Simulation summary

We ran BEEF-vdW on GdAgS2 (I41md, #109) (remark: doubtful: it includes the strain energy of another functional's geometry) and found that its formation energy is -1.37 eV per atom.
When RuPtNi4Si6 (Pmm2, #25) is calculated with HSE (remark: doubtful: it includes the strain energy of another functional's geometry), the formation energy is -0.56 eV per atom.
When Ba5Ga5Sn (P-6m2, #187) is calculated with r²SCAN, the formation energy is -0.61 eV per atom.
We ran MACE-MPA-0 (machine-learned potential) on TiCuSiP (P4/nmm, #129) and found that its formation energy is -0.56 eV per atom.
When Mg2Ge2PSb3 (C2, #5) is calculated with GGA-PBEsol, the formation energy is -0.08 eV per atom.
We ran r²SCAN+SOC on Ti2V4MoWSi4 (Cm) (remark: doubtful: it includes the strain energy of another functional's geometry) and found that its formation energy is -0.25 eV per atom.
We ran MACE-MPA-0 (machine-learned potential) on Zr2CoGe2 (C2/m, #12) and found that its formation energy is -0.75 eV per atom.
We ran HSE on tetragonal BaMoO4 and found that its formation energy is -2.62 eV per atom. In the lab, it shows a formation enthalpy of -1548 kJ/mol.
We ran r²SCAN on Mo3AsP2 (R32, #155) (R32-type order, 58% pairs of dissimilar atoms) and found that its formation energy is -0.56 eV per atom.
When SrCaSn2O6 (P4/mmm, #123) is calculated with SCAN, the formation energy is -2.45 eV per atom.
We ran rev-vdW-DF2 on Bi4S2TeSeCl4 (Cm, #8) and found that its formation energy is -0.72 eV per atom.
We ran GGA-PBEsol on ZrTa2Fe3 (P4/mmm, #123) (FM state) and found that its formation energy is -0.20 eV per atom.
When La3CuZn2CdSi2 (Amm2, #38) is calculated with r²SCAN, the formation energy is -0.51 eV per atom.
When Sr2MgTe3 (P-3m1, #164) (P-3m1-type order, 17% pairs of dissimilar atoms) is calculated with SevenNet-0 (machine-learned potential), the formation energy is -1.42 eV per atom.
When PdAu3In6 (P3m1, #156) is calculated with MACE-MPA-0 (machine-learned potential), the formation energy is -0.27 eV per atom.
When Cu2Ge3 (P63/mmc, #194) is calculated with GGA-PBEsol, the formation energy is 0.07 eV per atom.